When Sn on Hf's site next to W on Hf's site in monoclinic HfO2 (space group P21/c) (charge +2, atom: Sn with 6 O at 2.01 to 2.16 Å, part of the defect) is calculated with r2SCAN meta-GGA, the Sn Bader charge q (ground state) is 2.56 e.